First-principles data

LAK on r²SCAN geometries gives an O atom (neighbours Zn at 1.97 Å (which has 4 O), Zn at 1.98 Å (5 O), Zn at 1.98 Å (4 O), Zn at 2.02 Å (4 O); 3.22 Å from the defect) at an O vacancy holding one H (charge 0; as H on metal; the missing O was bonded to 2 Ga and 1 Zn; nearest metals Ga at 1.9 Å, Zn at 2.5 Å, Ga at 2.9 Å, Ga at 3.0 Å and In at 3.6 Å) in non-crystalline InGaZnO4 (remark: not checked against measurements; a learned potential made the glass; this form is never the stable one in HSE06) a ¹⁷O a_iso of -56.6 MHz, an oxygen-17 principal hyperfine parameter A of smallest magnitude of -46.2 MHz, a ¹⁷O HFC tensor principal value of intermediate magnitude of -46.9 MHz and a largest-magnitude ¹⁷O A-tensor principal component of -76.8 MHz.
DFT (r2SCAN) predicts that an O atom (neighbours Ga at 1.81 Å (which has 4 O), Ga at 1.96 Å (5 O), Ga at 2.01 Å (4 O); 2.83 Å from the defect) at an O vacancy holding two H (charge +1; as one H on metal and a hydroxyl; the missing O was bonded to 3 Ga; nearest metals Ga at 1.9 Å, Ga at 1.9 Å, Ga at 2.5 Å, Ga at 3.3 Å and Ga at 3.5 Å) in non-crystalline Ga2O3 (remark: not checked against measurements; a learned potential made the glass; this form is never the stable one in HSE06) has a ¹⁷O a_iso of -102 MHz, an oxygen-17 principal hyperfine parameter A of smallest magnitude of -88.0 MHz, a ¹⁷O HFC tensor principal value of intermediate magnitude of -88.0 MHz and a largest-magnitude ¹⁷O A-tensor principal component of -130 MHz.
DFT (r2SCAN) gives an O atom (neighbours Ga at 1.87 Å (which has 5 O), Ga at 2.00 Å (5 O), In at 2.25 Å (6 O); 2.87 Å from the defect) at an O vacancy holding one H (charge 0; as H on metal; the missing O was bonded to 1 In, 1 Ga and 1 Zn; nearest metals Ga at 1.9 Å, In at 2.0 Å, Zn at 2.3 Å, In at 2.8 Å and Ga at 3.0 Å) in a-In–Ga–Zn–O with cation ratio In:Ga:Zn = 3:2:1 (remark: not checked against measurements; a learned potential made the glass; it may ionize in a larger cell; this form is never the stable one in HSE06) a ¹⁷O a_iso of -41.0 MHz, an oxygen-17 principal hyperfine parameter A of smallest magnitude of -34.4 MHz, a ¹⁷O HFC tensor principal value of intermediate magnitude of -34.5 MHz and a largest-magnitude ¹⁷O A-tensor principal component of -54.1 MHz.
HSE06 on r²SCAN geometries gives an O atom (neighbours Ga at 1.87 Å (which has 5 O), Ga at 1.93 Å (4 O), In at 2.15 Å (6 O); 2.85 Å from the defect) at an O vacancy (charge +1; the missing O was bonded to 1 In, 2 Ga and 1 Zn; nearest metals Ga at 1.8 Å, In at 2.3 Å, Zn at 2.7 Å, Ga at 2.8 Å and Zn at 3.2 Å) in amorphous In-Ga-Zn oxide (In:Ga:Zn = 1:4:1) (remark: not checked against measurements; a learned potential made the glass; this form is never the stable one in HSE06) a ¹⁷O a_iso of -76.4 MHz, an oxygen-17 principal hyperfine parameter A of smallest magnitude of -67.3 MHz, a ¹⁷O HFC tensor principal value of intermediate magnitude of -68.3 MHz and a largest-magnitude ¹⁷O A-tensor principal component of -93.7 MHz.
HSE06 on r²SCAN geometries gives an O atom (neighbours Ga at 1.83 Å (which has 3 O), Ga at 1.86 Å (4 O), Zn at 1.94 Å (4 O); 5.49 Å from the defect) at an O vacancy holding one H (charge 0; as H on metal; the missing O was bonded to 3 Ga; nearest metals Ga at 1.8 Å, Ga at 1.9 Å, Ga at 2.3 Å, Zn at 3.1 Å and Zn at 3.2 Å) in amorphous gallium zinc oxide with an atomic Ga:Zn ratio of 1:1 (remark: not checked against measurements; a learned potential made the glass; this form is never the stable one in HSE06) a ¹⁷O a_iso of -40.1 MHz, an oxygen-17 principal hyperfine parameter A of smallest magnitude of -22.1 MHz, a ¹⁷O HFC tensor principal value of intermediate magnitude of -22.4 MHz and a largest-magnitude ¹⁷O A-tensor principal component of -75.6 MHz.
LAK on r²SCAN geometries gives an O atom (neighbours Ga at 1.86 Å (which has 5 O), Ga at 1.89 Å (3 O), Ga at 1.99 Å (5 O); 3.02 Å from the defect) at an O vacancy (charge +1; the missing O was bonded to 3 Ga; nearest metals Ga at 1.9 Å, Ga at 2.0 Å, Ga at 2.5 Å, In at 3.2 Å and Ga at 3.3 Å) in amorphous In-Ga oxide (In:Ga = 1:2) (remark: not checked against measurements; a learned potential made the glass; it may ionize in a larger cell; this form is never the stable one in HSE06) a ¹⁷O a_iso of -67.9 MHz, an oxygen-17 principal hyperfine parameter A of smallest magnitude of -57.1 MHz, a ¹⁷O HFC tensor principal value of intermediate magnitude of -57.3 MHz and a largest-magnitude ¹⁷O A-tensor principal component of -89.3 MHz.
HSE06 on r²SCAN geometries gives an O atom (neighbours Ga at 1.85 Å (which has 4 O), Zn at 1.99 Å (4 O), In at 2.20 Å (5 O), In at 2.54 Å (4 O); 3.18 Å from the defect) at an O vacancy (charge +1; the missing O was bonded to 2 In and 2 Zn; nearest metals In at 1.9 Å, Zn at 2.2 Å, In at 2.3 Å, Zn at 2.6 Å and In at 3.4 Å) in a-In–Ga–Zn–O with cation ratio In:Ga:Zn = 4:2:3 (remark: not checked against measurements; a learned potential made the glass; this form is never the stable one in HSE06) a ¹⁷O a_iso of -95.0 MHz, an oxygen-17 principal hyperfine parameter A of smallest magnitude of -79.0 MHz, a ¹⁷O HFC tensor principal value of intermediate magnitude of -80.0 MHz and a largest-magnitude ¹⁷O A-tensor principal component of -125 MHz.
LAK on r²SCAN geometries gives an O atom (neighbours Zn at 1.92 Å (which has 4 O), Zn at 2.10 Å (4 O), In at 2.12 Å (5 O), In at 2.29 Å (4 O); 2.8 Å from the defect) at an O vacancy (charge +1; the missing O was bonded to 3 In and 1 Zn; nearest metals In at 1.9 Å, In at 2.1 Å, In at 2.7 Å, Zn at 2.7 Å and In at 3.6 Å) in amorphous In-Ga-Zn oxide (In:Ga:Zn = 5:1:3) (remark: not checked against measurements; a learned potential made the glass; it may ionize in a larger cell; this form is never the stable one in HSE06) a ¹⁷O a_iso of -50.6 MHz, an oxygen-17 principal hyperfine parameter A of smallest magnitude of -41.5 MHz, a ¹⁷O HFC tensor principal value of intermediate magnitude of -42.0 MHz and a largest-magnitude ¹⁷O A-tensor principal component of -68.4 MHz.
DFT (r2SCAN) gives an O atom (neighbours Ga at 1.85 Å (which has 3 O), Ga at 1.85 Å (4 O), Zn at 2.02 Å (4 O); 5.17 Å from the defect) at an O vacancy holding one H (charge 0; as H on metal; the missing O was bonded to 2 Ga and 2 Zn; nearest metals Ga at 1.8 Å, Zn at 2.6 Å, Zn at 2.8 Å, Zn at 3.3 Å and Ga at 3.4 Å) in amorphous gallium zinc oxide with an atomic Ga:Zn ratio of 1:2 (remark: not checked against measurements; a learned potential made the glass; this form is never the stable one in HSE06) a ¹⁷O a_iso of -32.8 MHz, an oxygen-17 principal hyperfine parameter A of smallest magnitude of -20.9 MHz, a ¹⁷O HFC tensor principal value of intermediate magnitude of -21.2 MHz and a largest-magnitude ¹⁷O A-tensor principal component of -56.4 MHz.
DFT (r2SCAN) predicts that an O atom (neighbours Zn at 1.99 Å (which has 4 O), In at 2.18 Å (5 O), In at 2.20 Å (4 O), In at 2.21 Å (6 O); 3.35 Å from the defect) at an O vacancy holding one H (charge 0; as H on metal; the missing O was bonded to 2 In and 2 Zn; nearest metals Zn at 1.9 Å, In at 2.0 Å, Zn at 2.0 Å, In at 2.5 Å and In at 3.5 Å) in a-In–Ga–Zn–O with cation ratio In:Ga:Zn = 2:1:3 (remark: not checked against measurements; a learned potential made the glass; it may ionize in a larger cell; this form is never the stable one in HSE06) has a ¹⁷O a_iso of -132 MHz, an oxygen-17 principal hyperfine parameter A of smallest magnitude of -121 MHz, a ¹⁷O HFC tensor principal value of intermediate magnitude of -121 MHz and a largest-magnitude ¹⁷O A-tensor principal component of -154 MHz.
DFT (r2SCAN) predicts that an O atom (neighbours Ga at 1.83 Å (which has 4 O), Zn at 1.91 Å (4 O), In at 2.16 Å (5 O); 2.75 Å from the defect) at an O vacancy holding two H (charge +1; as two H on metals; the missing O was bonded to 1 In, 1 Ga and 2 Zn; nearest metals Ga at 1.7 Å, Zn at 1.9 Å, Zn at 2.3 Å, In at 2.8 Å and Zn at 3.5 Å) in a-In–Ga–Zn–O with cation ratio In:Ga:Zn = 1:3:2 (remark: a learned potential made the glass; this form is never the stable one in HSE06) has a ¹⁷O a_iso of -8.3 MHz, an oxygen-17 principal hyperfine parameter A of smallest magnitude of -4.0 MHz, a ¹⁷O HFC tensor principal value of intermediate magnitude of -4.1 MHz and a largest-magnitude ¹⁷O A-tensor principal component of -16.7 MHz.
LAK on r²SCAN geometries gives an O atom (neighbours Ga at 1.87 Å (which has 4 O), Ga at 1.87 Å (4 O), Ga at 1.89 Å (4 O); 2.83 Å from the defect) at an O vacancy holding one H (charge 0; as H on metal; the missing O was bonded to 3 Ga; nearest metals Ga at 1.7 Å, Ga at 1.8 Å, Ga at 2.0 Å, Ga at 3.2 Å and Ga at 3.5 Å) in amorphous Ga-Zn oxide (Ga:Zn = 5:1) (remark: not checked against measurements; a learned potential made the glass; this form is never the stable one in HSE06) a ¹⁷O a_iso of -74.4 MHz, an oxygen-17 principal hyperfine parameter A of smallest magnitude of -66.4 MHz, a ¹⁷O HFC tensor principal value of intermediate magnitude of -66.7 MHz and a largest-magnitude ¹⁷O A-tensor principal component of -90.1 MHz.
LAK on r²SCAN geometries predicts that an O atom (neighbours Zn at 2.00 Å (which has 4 O), Zn at 2.03 Å (5 O), Zn at 2.04 Å (4 O), In at 2.19 Å (5 O); 2.38 Å from the defect) with the most spin in its sphere at interstitial H (charge 0; as H on metal; nearest metals Zn at 1.7 Å, Zn at 1.8 Å, Zn at 2.5 Å, Zn at 3.1 Å and In at 3.3 Å) in amorphous In-Zn oxide (In:Zn = 1:2) (remark: a learned potential made the glass; the structure isn't a minimum in HSE06; this form is never the stable one in HSE06) has a ¹⁷O a_iso of -36.0 MHz, an oxygen-17 principal hyperfine parameter A of smallest magnitude of -8.0 MHz, a ¹⁷O HFC tensor principal value of intermediate magnitude of -9.0 MHz and a largest-magnitude ¹⁷O A-tensor principal component of -92.0 MHz.
LAK on r²SCAN geometries predicts that an O atom (neighbours Ga at 1.93 Å (which has 3 O), Zn at 2.03 Å (4 O), In at 2.19 Å (5 O), In at 2.33 Å (7 O); 2.81 Å from the defect) at an O vacancy (charge +1; the missing O was bonded to 1 In, 1 Ga and 1 Zn; nearest metals Ga at 1.6 Å, In at 2.0 Å, Zn at 2.4 Å, Zn at 3.2 Å and Zn at 3.3 Å) in a-In–Ga–Zn–O with cation ratio In:Ga:Zn = 1:1:2 (remark: not checked against measurements; a learned potential made the glass; this form is never the stable one in HSE06) has a ¹⁷O a_iso of -49.9 MHz, an oxygen-17 principal hyperfine parameter A of smallest magnitude of -39.7 MHz, a ¹⁷O HFC tensor principal value of intermediate magnitude of -40.0 MHz and a largest-magnitude ¹⁷O A-tensor principal component of -70.0 MHz.
HSE06 on r²SCAN geometries predicts that an O atom (neighbours Ga at 1.84 Å (which has 3 O), In at 2.06 Å (6 O), Zn at 2.10 Å (5 O); 3.15 Å from the defect) at an O vacancy (charge +1; the missing O was bonded to 2 In and 2 Ga; nearest metals Ga at 1.9 Å, In at 2.3 Å, Ga at 2.5 Å, In at 2.8 Å and In at 3.6 Å) in a-In–Ga–Zn–O with cation ratio In:Ga:Zn = 2:3:1 (remark: not checked against measurements; a learned potential made the glass; it may ionize in a larger cell; this form is never the stable one in HSE06) has a ¹⁷O a_iso of -38.4 MHz, an oxygen-17 principal hyperfine parameter A of smallest magnitude of -28.0 MHz, a ¹⁷O HFC tensor principal value of intermediate magnitude of -28.9 MHz and a largest-magnitude ¹⁷O A-tensor principal component of -58.3 MHz.
DFT (r2SCAN) gives an O atom (neighbours Ga at 1.82 Å (which has 4 O), Zn at 2.00 Å (5 O), In at 2.19 Å (5 O); 2.64 Å from the defect) at an O vacancy (charge +1; the missing O was bonded to 1 Ga and 2 Zn; nearest metals Zn at 1.7 Å, Ga at 1.7 Å, Zn at 2.3 Å, Zn at 2.6 Å and Ga at 3.3 Å) in a-In–Ga–Zn–O with cation ratio In:Ga:Zn = 1:3:6 (remark: not checked against measurements; a learned potential made the glass; this form is never the stable one in HSE06) a ¹⁷O a_iso of -29.9 MHz, an oxygen-17 principal hyperfine parameter A of smallest magnitude of -20.2 MHz, a ¹⁷O HFC tensor principal value of intermediate magnitude of -20.3 MHz and a largest-magnitude ¹⁷O A-tensor principal component of -49.3 MHz.
DFT (r2SCAN) gives an O atom (neighbours Zn at 1.96 Å (which has 4 O), In at 2.14 Å (5 O), In at 2.20 Å (5 O), In at 2.30 Å (4 O); 4.06 Å from the defect) at an O vacancy (charge +1; the missing O was bonded to 3 In; nearest metals In at 2.3 Å, In at 2.4 Å, In at 2.8 Å, In at 3.0 Å and In at 3.2 Å) in amorphous In-Zn oxide (In:Zn = 5:1) (remark: not checked against measurements; a learned potential made the glass; it may ionize in a larger cell; this form is never the stable one in HSE06) a ¹⁷O a_iso of -60.7 MHz, an oxygen-17 principal hyperfine parameter A of smallest magnitude of -53.4 MHz, a ¹⁷O HFC tensor principal value of intermediate magnitude of -53.7 MHz and a largest-magnitude ¹⁷O A-tensor principal component of -75.1 MHz.
DFT (r2SCAN) gives an O atom (neighbours Zn at 1.86 Å (which has 3 O), Zn at 1.90 Å (4 O), Zn at 1.91 Å (4 O); 2.55 Å from the defect) at interstitial H (charge 0; as H on metal; nearest metals Zn at 1.7 Å, Zn at 2.8 Å, Ga at 3.2 Å, Ga at 3.3 Å and Ga at 3.4 Å) in amorphous Ga-Zn oxide (Ga:Zn = 2:1) (remark: a learned potential made the glass; this form is never the stable one in HSE06) a ¹⁷O a_iso of -32.0 MHz, an oxygen-17 principal hyperfine parameter A of smallest magnitude of 2.0 MHz, a ¹⁷O HFC tensor principal value of intermediate magnitude of 2.0 MHz and a largest-magnitude ¹⁷O A-tensor principal component of -101 MHz.
HSE06 on r²SCAN geometries predicts that an O atom (neighbours Ga at 1.81 Å (which has 4 O), In at 2.13 Å (5 O), In at 2.13 Å (6 O); 2.44 Å from the defect) at interstitial H (charge 0; as H on metal; nearest metals Ga at 2.2 Å, In at 2.8 Å, Ga at 2.8 Å, Ga at 3.0 Å and Ga at 3.1 Å) in amorphous In-Ga oxide (In:Ga = 1:5) (remark: a learned potential made the glass; the structure isn't a minimum in HSE06; this form is never the stable one in HSE06) has a ¹⁷O a_iso of -25.8 MHz, an oxygen-17 principal hyperfine parameter A of smallest magnitude of -11.6 MHz, a ¹⁷O HFC tensor principal value of intermediate magnitude of -12.0 MHz and a largest-magnitude ¹⁷O A-tensor principal component of -53.7 MHz.
LAK on r²SCAN geometries gives an O atom (neighbours Ga at 1.84 Å (which has 4 O), Zn at 1.95 Å (3 O), In at 2.10 Å (5 O); 2.49 Å from the defect) at an O vacancy holding two H (charge +1; as two H on metals; the missing O was bonded to 4 Zn; nearest metals Zn at 1.8 Å, Zn at 1.9 Å, Zn at 1.9 Å, Zn at 2.1 Å and Ga at 3.5 Å) in amorphous In-Ga-Zn oxide (In:Ga:Zn = 5:1:6) (remark: a learned potential made the glass; the structure isn't a minimum in HSE06; this form is never the stable one in HSE06) a ¹⁷O a_iso of -14.5 MHz, an oxygen-17 principal hyperfine parameter A of smallest magnitude of -8.6 MHz, a ¹⁷O HFC tensor principal value of intermediate magnitude of -8.7 MHz and a largest-magnitude ¹⁷O A-tensor principal component of -26.1 MHz.
HSE06 on r²SCAN geometries gives an O atom (neighbours Zn at 1.98 Å (which has 4 O), Zn at 2.07 Å (5 O), Zn at 2.08 Å (4 O), In at 2.22 Å (5 O); H at 2.21 Å; 2.21 Å from the defect) at interstitial H (charge 0; as H on metal; nearest metals Zn at 1.7 Å, Zn at 2.0 Å, Zn at 2.2 Å, Zn at 2.7 Å and Zn at 2.8 Å) in amorphous In-Zn oxide (In:Zn = 1:3) (remark: a learned potential made the glass; the structure isn't a minimum in HSE06; this form is never the stable one in HSE06) a ¹⁷O a_iso of -61.0 MHz, an oxygen-17 principal hyperfine parameter A of smallest magnitude of -31.0 MHz, a ¹⁷O HFC tensor principal value of intermediate magnitude of -31.0 MHz and a largest-magnitude ¹⁷O A-tensor principal component of -120 MHz.
DFT (r2SCAN) predicts that an O atom (neighbours Ga at 1.95 Å (which has 4 O), Zn at 1.99 Å (4 O), In at 2.22 Å (4 O), In at 2.27 Å (6 O); 2.79 Å from the defect) at an O vacancy (charge +1; the missing O was bonded to 4 In; nearest metals In at 1.8 Å, In at 2.1 Å, In at 2.2 Å, In at 2.6 Å and In at 3.6 Å) in a-In–Ga–Zn–O with cation ratio In:Ga:Zn = 4:1:1 (remark: not checked against measurements; a learned potential made the glass; this form is never the stable one in HSE06) has a ¹⁷O a_iso of -58.5 MHz, an oxygen-17 principal hyperfine parameter A of smallest magnitude of -45.4 MHz, a ¹⁷O HFC tensor principal value of intermediate magnitude of -45.6 MHz and a largest-magnitude ¹⁷O A-tensor principal component of -84.7 MHz.
DFT (r2SCAN) gives an O atom (neighbours Zn at 1.89 Å (which has 3 O), Ga at 1.89 Å (3 O), Zn at 2.08 Å (4 O), Zn at 2.10 Å (4 O); 2.57 Å from the defect) at an O vacancy (charge +1; the missing O was bonded to 1 Ga and 2 Zn; nearest metals Ga at 1.8 Å, Zn at 1.9 Å, Zn at 2.6 Å, Zn at 2.8 Å and Zn at 2.9 Å) in amorphous Ga-Zn oxide (Ga:Zn = 1:5) (remark: not checked against measurements; a learned potential made the glass; this form is never the stable one in HSE06) a ¹⁷O a_iso of -61.0 MHz, an oxygen-17 principal hyperfine parameter A of smallest magnitude of -51.4 MHz, a ¹⁷O HFC tensor principal value of intermediate magnitude of -51.9 MHz and a largest-magnitude ¹⁷O A-tensor principal component of -79.7 MHz.
HSE06 on r²SCAN geometries predicts that an O atom (neighbours Ga at 1.86 Å (which has 5 O), Zn at 1.96 Å (4 O), In at 2.29 Å (5 O); H at 2.18 Å; 2.18 Å from the defect) at interstitial H (charge 0; as H on metal; nearest metals Zn at 1.9 Å, Ga at 2.7 Å, Ga at 3.0 Å, Ga at 3.2 Å and Zn at 3.4 Å) in amorphous In-Ga-Zn oxide (In:Ga:Zn = 1:2:1) (remark: a learned potential made the glass; the structure isn't a minimum in HSE06; this form is never the stable one in HSE06) has a ¹⁷O a_iso of -64.0 MHz, an oxygen-17 principal hyperfine parameter A of smallest magnitude of -38.0 MHz, a ¹⁷O HFC tensor principal value of intermediate magnitude of -38.0 MHz and a largest-magnitude ¹⁷O A-tensor principal component of -115 MHz.